First-principles data

- Ba4Ta2O9 in #150, (10-10) surface: r2SCAN surface energy 1.00 J/m2
- Ag2CdSiTe3S in Cm, (11-2) surface: r2SCAN surface energy 0.30 J/m2
- Mg8Al in #139, (110) surface: r²SCAN+rVV10 surface energy 0.88 J/m2
- NiPd3 in #221, (221) surface: r2SCAN surface energy 1.66 J/m2
- A15 niobium, (210) surface: r2SCAN surface energy 2.14 J/m2 [observed: Nb (Im-3m): mean surface energy 2.1 J/m² (high temperature, near melting point)]
- CsVOF4 in Pnma, (011) surface: r2SCAN surface energy 0.16 J/m2
- Mg2V2O7 in C2/c, (11-1) surface: r2SCAN surface energy 0.75 J/m2
- AgZnInTe3 in #20, (510) surface: r²SCAN+rVV10 surface energy 0.47 J/m2
- Th5Si4 in #92, (201) surface: r2SCAN surface energy 1.37 J/m2
- Ag18NiN6Se5O18 in #143, (0001) surface, no spin: r2SCAN surface energy 0.54 J/m2
- tetragonal palladium sulfide, (120) surface: r²SCAN+rVV10 surface energy 1.11 J/m2
- CaNiGe2O6 in #15, (110) surface: r²SCAN+U surface energy 0.93 J/m2
- L10 PdAg, (101) surface: r2SCAN surface energy 1.20 J/m2
- InNbTeO5(TeO3) in Pca21, (120) surface: r²SCAN+rVV10 surface energy 1.06 J/m2
- Pt2Tl3 in #167, (11-20) surface: r2SCAN surface energy 0.59 J/m2
- Zr2GaN in #194, (20-21) surface: r2SCAN surface energy 1.71 J/m2
- TbSnGe in #63, (041) surface: r2SCAN surface energy 0.81 J/m2
- Ti2Ga2Al in P4/m, (210) surface: r2SCAN surface energy 1.71 J/m2
- Mg4CdAl3Cr4S16 in #10, (001) surface: r2SCAN surface energy 0.56 J/m2
- Y7HfPd8Bi8 in #216, (110) surface: r2SCAN surface energy 1.08 J/m2
- Pd8Au3 in #12, (010) surface: r2SCAN surface energy 1.59 J/m2
- RbNbN2 in #61, (102) surface: r2SCAN surface energy 1.31 J/m2
- CdAlSbS in #160, (11-20) surface: r²SCAN+rVV10 surface energy 0.59 J/m2
- Pd7Se4 in #18, (101) surface: r2SCAN (remark: perhaps lowered by a distortion) surface energy 0.87 J/m2
- Li2Nb4O11 in #15, (11-1) surface: r2SCAN surface energy 0.80 J/m2
- PrPt2Si in #62, (011) surface: r2SCAN surface energy 1.07 J/m2
- YRh2 in #194, (20-23) surface: r²SCAN+rVV10 surface energy 2.18 J/m2
- beta-ZnP2 in P21/c, (110) surface: r2SCAN surface energy 0.62 J/m2
- Hf5Ir3 in #178, (10-10) surface: r2SCAN surface energy 2.12 J/m2
- Ti3Cu in P4/mmm, (001) surface: r2SCAN surface energy 1.98 J/m2
- SrGa(HAsO4)(AsO4)·2H2O in #4, (001) surface: r²SCAN+rVV10 surface energy 0.77 J/m2
- hexagonal Sb2Te in P-3m1, (01-12) surface: vdW-DF3-opt2 surface energy 0.46 J/m2